pristine rutile TiO2(110), reaction Ti* + 4 iPrOH(g) → Ti vacancy holding 4 H + Ti(OiPr)4(g) at a top Ti atom (originally bonded to 5 O), cell area 1.15 nm² by RPBE//r2SCAN+rVV10 (remark: r2SCAN+rVV10 missed its lab check on which materials etch; sensitive to the slab's thickness) => overall reaction energy per atom removed -0.26 eV
O vacancy with 2 added F atoms near the amorphous HfO2/amorphous InGaZnO4 interface, 2.0 Å into the a-InGaZnO4 from interface 2 by HSE06 (remark: one site in one model; a nearby site is lower; a lower state of another sort isn't counted; a lower structure may be missing; the defect moves or rebonds away from this site; not checked against measurements) => binding energy (positive if bound) relative to 2 separate atoms of interstitial F 5.0 Å into the amorphous InGaZnO4 (Fermi level at the VBM of amorphous InGaZnO4) 5.15 eV, binding energy (positive if bound) relative to 2 separate atoms of interstitial F 5.0 Å into the amorphous InGaZnO4 (Fermi level at mid-gap of amorphous InGaZnO4) 2.53 eV
a Si dangling bond (backed by two Si and one Ge) with added SH near the interface of HfO2/SiO2 on Si0.75Ge0.25(001) strained to Si, 0.5 Å into the Si0.75Ge0.25 from interface 1, the upper (001) face of Si0.75Ge0.25 against SiO2 by HISS (remark: one site in one model; the site was built around H, so may be tight; a lower structure may be missing; its depth differs with its charge; not checked against measurements) => binding energy (positive if bound) relative to a free SH radical (charge 0 before and after) 3.24 eV, binding energy (positive if bound) relative to a free SH radical (Fermi level at the VBM of Si0.75Ge0.25) 3.24 eV, binding energy (positive if bound) relative to a free SH radical (Fermi level at mid-gap of Si0.75Ge0.25) 3.24 eV, binding energy (positive if bound) relative to a free SH radical (Fermi level at the CBM of Si0.75Ge0.25) 2.96 eV
clean Pd(111), C atom (bonded to 3 H and C; one of 2 alike) of intact adsorbed acetylacetone (enol), adsorbed at an areal density of 0.95/nm² by PBEsol ΔSCF on r2SCAN+rVV10 geometries (remark: not checked against measurements) => core-level C 1s binding-energy shift (relative to C bonded to 3 H and C in gaseous Hacac, a mean over 2 such atoms, after adding the adsorbate-free surface's work function) -1.43 eV
clean Ni(111), ordered monolayer of the carboxylic acid C7H5F9O2 (R-COOH → RCOO* + ½ H2, R = 1H,1H,2H,2H-perfluorohexyl), 1-molecule cell, 2.4 molecules/nm² by BEEF-vdW on rev-vdW-DF2 geometries (remark: not checked against measurements) => reaction energy per molecule (from the uncoated surface and the gas, negative if favourable) -1.05 eV, work function of the uncoated surface 5.28 eV
interstitial H in a-InGaZnO4 at a reduced density of 5.53 g/cm³, mean over samples by HSE06 + transition-state theory with r2SCAN prefactors (remark: a learned potential made the glass; the activation energy is too high, to judge by measurements) => log10 of the defect's diffusivity in cm²/s (at 100 °C, Fermi level at the conduction band minimum, with trapping at charge -1) -18.6
clean (10-10) surface of GaN, O atom (bonded to 3 Ga of the surface) of reacted W(CO)6 (split into C6O5W (on Ga and N) and O (on Ga)), adsorbed at an areal density of 1.01/nm² by r2SCAN+rVV10 (remark: other products may be lower) => shortest bond length O-Ga (to the surface) 1.88 Å, longest bond length O-Ga (to the surface) 1.91 Å, height above the adsorbate-free surface's top heavy atom -0.2 Å
N dangling bond + H, backed by two Si, near the interface of Si3N4 on polar GaN faces, N-face (000-1) GaN/a-Si3N4 interface 2, 4.6 Å into the Si3N4 by HISS (remark: one site in one model; the defect moves or rebonds away from this site; a lower structure may be missing; a form with H as a separate proton is probably lower; not checked against measurements) => binding energy (positive if bound) relative to a free H atom (Fermi level at the VBM of GaN) 3.70 eV
cubic C (#227), Al–vacancy pair, overall spin moment 1 μB when the defect charge is 0, 2 μB when it is -1 by r²SCAN (remark: such energies were too low in their lab check) => vertical emission energy if radiative (electron capture at charge 0) 3.32 eV, vertical photoionization energy (hole release from charge 0) 1.04 eV
a free-standing (010) film of 10 cation layers cut from β (C2/m) Ga2O3, indexed on a 12.2 × 3.0 × 5.8 Å cell, with 3 NH3 taken up on each face per 69 Å² cell by r2SCAN+rVV10 (remark: not checked against measurements) => mean bond length of NH2 bound to 2 cations (at the surface) 1.98 Å, mean Bader charge of NH2 bound to 2 cations (at the surface) -0.47 e, mean bond length of NH3 bound to 1 cation (at the surface) 2.08 Å, mean Bader charge of NH3 bound to 1 cation (at the surface) 0.08 e, mean bond length of O bound to 2 cations (at the surface) 1.86 Å, mean Bader charge of O bound to 2 cations (at the surface) -1.29 e
clean Cu(110), ordered monolayer of the carboxylic acid C19H38O2 (R-COOH → RCOO* + ½ H2, R = octadecyl), 2-molecule cell, 4.46 molecules/nm² by optB88-vdW on rev-vdW-DF2 geometries (remark: not checked against measurements; a thicker slab binds a little more weakly) => reaction energy per molecule (from the uncoated surface and the gas, negative if favourable) -3.36 eV
hafnon (HfSiO4), defect pair of H in an interstitial position and a La atom occupying a Hf lattice site, charge +2, spin 1, about C1 symmetry, nucleus: Si with 4 O at 1.60 to 1.65 Å, 1.65 Å from the atom with the most spin by PBEsol on HSE06 geometries (remark: the defect's images may have set the spin's place; the isotropic part lacks core polarization) => isotropic ²⁹Si hyperfine coupling a 9.61 MHz, axial ²⁹Si hyperfine coupling b (A∥ = a + 2b) -0.37 MHz